Computed values

Ta₆Mo₅Cr (Immm) by r2SCAN → Ta 5d PDOS per atom integrated over occupied states 3.9, occupied Ta 5d band centre relative to EF -2.16 eV, Mo 4d PDOS per atom integrated over occupied states 5.4, occupied Mo 4d band centre relative to EF -2.06 eV, Cr 3d PDOS per atom integrated over occupied states 5.0, occupied Cr 3d band centre relative to EF -2.02 eV
Sr2CaLaTe4 (P2/m) by r2SCAN+rVV10 → La 5d PDOS per atom integrated over occupied states 2.2, La 4f PDOS per atom integrated over occupied states 0.2, occupied La 4f band centre relative to EF -2.84 eV, Te 5s PDOS per atom integrated over occupied states 1.8, occupied Te 5s band centre relative to EF -12.16 eV, Te 5p PDOS per atom integrated over occupied states 5.1
ScPd₇ (Fm-3m) by r2SCAN → Sc 3d PDOS per atom integrated over occupied states 1.6, occupied Sc 3d band centre relative to EF -2.98 eV, Pd 4d PDOS per atom integrated over occupied states 9.3, occupied Pd 4d band centre relative to EF -2.63 eV
MgIrCuZn (Pmmm) by r2SCAN → Ir 5d PDOS per atom integrated over occupied states 8.7, occupied Ir 5d band centre relative to EF -2.48 eV, Cu 3d PDOS per atom integrated over occupied states 9.8, occupied Cu 3d band centre relative to EF -3.22 eV, Zn 3d PDOS per atom integrated over occupied states 10, occupied Zn 3d band centre relative to EF -7.51 eV
Ba₂CuZnO₂Se₂ (P3m1) by r2SCAN → Ba 5p PDOS per atom integrated over occupied states 5.8, occupied Ba 5p band centre relative to EF -11.39 eV, Cu 3d PDOS per atom integrated over occupied states 9.5, occupied Cu 3d band centre relative to EF -2.35 eV, Zn 3d PDOS per atom integrated over occupied states 10, occupied Zn 3d band centre relative to EF -6.13 eV
SrHg2F8 (I422) by r2SCAN → Hg 5d PDOS per atom integrated over occupied states 9.5, occupied Hg 5d band center relative to the valence band maximum -5.10 eV, F 2p PDOS per atom integrated over occupied states 5.6, occupied F 2p band center relative to the valence band maximum -2.25 eV
Pb₃O₄ (Pbam) by r2SCAN → Pb 6s PDOS per atom integrated over occupied states 1.5, occupied Pb 6s band center relative to the valence band maximum -6.49 eV, Pb 6p PDOS per atom integrated over occupied states 1.0, occupied Pb 6p band center relative to the valence band maximum -3.25 eV, O 2p PDOS per atom integrated over occupied states 4.9, occupied O 2p band center relative to the valence band maximum -2.61 eV
Sr₆Te₃Se₂S (C2/m) by r2SCAN+rVV10 → Te 5s PDOS per atom integrated over occupied states 1.8, occupied Te 5s band center relative to the valence band maximum -9.67 eV, Te 5p PDOS per atom integrated over occupied states 5.4, occupied Te 5p band center relative to the valence band maximum -1.22 eV, Se 4p PDOS per atom integrated over occupied states 5.4, occupied Se 4p band center relative to the valence band maximum -1.77 eV
Ca2Ir4Ge3Sb (P-4m2) by r2SCAN → Ir 5d PDOS per atom integrated over occupied states 8.2, occupied Ir 5d band centre relative to EF -3.05 eV, Ge 4s PDOS per atom integrated over occupied states 1.5, occupied Ge 4s band centre relative to EF -9.51 eV, Ge 4p PDOS per atom integrated over occupied states 3.0, occupied Ge 4p band centre relative to EF -4.14 eV
NaNiHP₂O₇ (P-1) by r2SCAN+U → Ni 3d PDOS per atom integrated over occupied states 8.2, occupied Ni 3d band center relative to the valence band maximum -2.01 eV, H 1s PDOS per atom integrated over occupied states 0.4, occupied H 1s band center relative to the valence band maximum -7.87 eV, P 3p PDOS per atom integrated over occupied states 1.1, occupied P 3p band center relative to the valence band maximum -5.52 eV
Ac₃InGa₅O₁₄ (P321) by r2SCAN → Ga 4p PDOS per atom integrated over occupied states 0.8, occupied Ga 4p band centre relative to EF -2.85 eV, Ac 6d PDOS per atom integrated over occupied states 1.0, occupied Ac 6d band centre relative to EF -2.23 eV, Ac 5f PDOS per atom integrated over occupied states 0.4, occupied Ac 5f band centre relative to EF -1.90 eV
Sc₃RhIn₃Sn₂ (P-62m) by r2SCAN → Sc 3d PDOS per atom integrated over occupied states 1.8, occupied Sc 3d band centre relative to EF -1.97 eV, Rh 4d PDOS per atom integrated over occupied states 8.4, occupied Rh 4d band centre relative to EF -2.83 eV, In 5s PDOS per atom integrated over occupied states 1.1, occupied In 5s band centre relative to EF -6.60 eV